formula & space group & case & theory & remark & top optical phonon [cm⁻¹] \\
\hline
Cs$_5$RbCl$_6$ & P$\bar{3}$m1 & - & MACE-MPA-0 (machine-learned potential) & without LO-TO splitting & 147 \\
RhCuF$_8$ & Imm2 & - & LDA & without LO-TO splitting & 695 \\
IrNiGeSi & Pmm2 & - & MACE-MPA-0 (machine-learned potential) & without LO-TO splitting & 282 \\
SnGeS$_2$Se$_2$ & C2/m & - & LDA & without LO-TO splitting & 330 \\
YSc$_2$AlN$_4$ & R3m & - & MACE-MPA-0 (machine-learned potential) & without LO-TO splitting & 656 \\
Al$_4$GeO$_8$ & C2/m & - & SevenNet-l3i5 (machine-learned potential) & without LO-TO splitting & 859 \\
TiZrNTe2 & R3m & - & PBE+D3(BJ) & without LO-TO splitting & 490 \\
boron nitride & P$\bar{6}$m2 & ultrathin sheet, 2 layers & rev-vdW-DF2 & without LO-TO splitting & 1344 \\
ordered Si$_{1.5}$Ge$_{0.5}$C & Imm2 & - & SevenNet-l3i5 (machine-learned potential) & without LO-TO splitting & 654 \\
Li$_2$AgP & P6$_3$/mmc & - & PBEsol & without LO-TO splitting & 446 \\
Pb6S5Se & C2/m & - & PBE & without LO-TO splitting & 198 \\
In$_3$Ga$_2$P$_4$As & Imm2 & - & PET-OMAD-S+D3(BJ) (machine-learned potential) & without LO-TO splitting & 352 \\
Rh$_3$Ni$_2$ & C2/m & - & MACE-MPA-0 (machine-learned potential) & without LO-TO splitting & 211 \\
TiTaGeSi$_3$ & C2 & - & PET-OMAD-S (machine-learned potential) & without LO-TO splitting & 395 \\
InGa$_3$AlP$_5$ & R3m & - & PBEsol & without LO-TO splitting & 444 \\
In$_2$GaAl$_2$As$_5$ & R3m & - & PBE & without LO-TO splitting & 355 \\
MnFeNi$_2$ & Pmmm & - & MEAM (force field) & without LO-TO splitting & 270 \\
Ru$_2$RhCo$_2$ & R3m & - & PET-OMat-S (machine-learned potential) & without LO-TO splitting & 243 \\
RhNi$_2$Al$_3$ & C2/m & - & PBEsol & without LO-TO splitting & 386 \\
Mg2SnSiN4 & I-4 & - & PET-OMat-S (machine-learned potential) & without LO-TO splitting & 745 \\
MoPBr & P6$_3$mc & - & PET-MAD-S 1.6+D3(BJ) (machine-learned potential) & without LO-TO splitting & 389 \\
BiSbSeTe$_2$ & R3m & - & PBEsol+D3(BJ) & without LO-TO splitting & 179 \\
CoCuSi$_4$ & R$\bar{3}$m & - & PBE & without LO-TO splitting & 356 \\
RuRhAgAl & F$\bar{4}$3m & - & PET-OMat-S (machine-learned potential) & without LO-TO splitting & 255 \\
ordered GaP$_{0.8}$Sb$_{0.2}$ & I$\bar{4}$m2 & - & SevenNet-0 (machine-learned potential) & without LO-TO splitting & 322 \\
MnTiAsSb & P3m1 & - & MACE-MPA-0 (machine-learned potential) & without LO-TO splitting & 215 \\
SnGe$_2$SeTe$_2$ & P3m1 & - & PET-OMAD-S (machine-learned potential) & without LO-TO splitting & 162 \\
Hg2ZnSeTe2 & Imm2 & - & PET-MAD-S 1.6 (machine-learned potential) & without LO-TO splitting & 183 \\
TiMoN & I4$_1$md & - & MACE-MPA-0 (machine-learned potential) & without LO-TO splitting & 527 \\
ZrMoN$_2$ & P$\bar{6}$m2 & - & PBEsol & without LO-TO splitting & 564 \\
BaAsBr & Cc & - & PBEsol & without LO-TO splitting & 123 \\
RuNiSi$_2$ & Pmn2$_1$ & - & PET-OMat-S (machine-learned potential) & without LO-TO splitting & 470 \\